Calculated properties

With PBEsol, we obtain for SiGe (space group Imm2) a lattice constant a of 3.938 Å, a lattice constant b of 11.78 Å, a lattice constant c of 5.549 Å, a density of 3.899 g/cm³, a mean distance to the nearest neighbour of 2.378 Å and a shortest distance from Ge to its first shell of neighbours of 2.407 Å.
With PBE, we obtain for Y2TaNbO8 (space group No. 3) (-3% axial strain in the [010] direction) a lattice constant a of 5.178 Å, a lattice constant b of 5.343 Å, a lattice constant c of 5.381 Å, a density of 6.508 g/cm³, a mean distance to the nearest neighbour of 1.987 Å and a shortest distance from Nb to its first shell of neighbours of 1.860 Å.